Calculations on Ta(NMe2)5 adsorbed on hydroxylated bixbyite Y2O3(111), with 3.1 bridging OH per nm² (molecular adsorption, coverage 0.52 nm⁻²) with rev-vdW-DF2//r2SCAN+rVV10 (remark: not checked against measurements) yield a ΔE_ads (negative means binding) of -0.79 eV.

Calculations on MoF6 on the Si-terminated tetragonal MoSi2(112) surface at an initial H coverage of 7.3 atoms/nm² (slab cell with a surface area of 1.24 nm²) with r2SCAN+rVV10//rev-vdW-DF2 (remark: the same calculation in rev-vdW-DF2 missed its lab check on clean surfaces; the surface itself rearranges; the layer rearranges into a higher form than its reference, and a lower one may exist; a ligand has nearly left the adsorbed molecule) yield a binding energy to the surface (negative if bound) of -2.41 eV and a ΔΔE_ads vs. clean surface (positive = weaker binding) of 0.75 eV.